Calculated properties

crystal & case & method & remark & result \\
\hline
a free-standing (001) film of 6 cation layers cut from polar orthorhombic (Pca21) Hf0.5Zr0.5O2 & polar axis c, Hf and Zr in alternate planes, with 1 × (O replaced by 2 Cl) on each face per 26 Å² cell, faces named by its polarization as cut & r2SCAN+rVV10 & not checked against measurements; the film left that phase as it relaxed, and what it became depends on the search & average bond length d_avg of Cl coordinated to 2 metal atoms at the surface with negative polarization charge 2.60 angstrom; average Bader charge of Cl bonded to 2 cations at the negative polar face -0.64 e; average bond length d_avg of O coordinated to 2 metal atoms at the surface with negative polarization charge 1.91 angstrom; average Bader charge of O bonded to 2 cations at the negative polar face -1.14 e; average bond length d_avg of O coordinated to 4 metal atoms at the surface with negative polarization charge 2.18 angstrom; average Bader charge of O bonded to 4 cations at the negative polar face -1.36 e \\
vacuum-separated ZrO2 (001) slab containing 6 cation planes and constructed from the non-centrosymmetric orthorhombic structure (space group Pca2_1) & polar axis along c, uptake of 1 HCl per face per 27 Å² cell, face polarity as cut & r2SCAN+rVV10 & not checked against measurements; the film left that phase as it relaxed, and what it became depends on the search & average M–Cl_2c bond length on the positive polar face 2.71 angstrom; ⟨q_Bader⟩ of Cl_2c at the positive polar surface -0.70 e; average M–O_2c bond length on the positive polar face 1.96 angstrom; ⟨q_Bader⟩ of O_2c at the positive polar surface -1.21 e; average M–O_3c bond length on the positive polar face 2.10 angstrom; ⟨q_Bader⟩ of O_3c at the positive polar surface -1.32 e \\